First-principles data

crystal, case, functional, remark, smallest bond length d(Xe–F) [angstrom], d_max(Xe–F) [angstrom], vertical offset Δz from the highest non-H atom of the pre-adsorption surface [angstrom]
F-terminated m-HfO2(-111) (18.3 F nm⁻²), "Xe atom (bonded to 2 F) of intact adsorbed XeF2, coverage 0.76 per nm²", r²SCAN+rVV10, "the surface is metastable, as it has a lower form; a bond of the surface opens", 1.93, 2.13, 1.5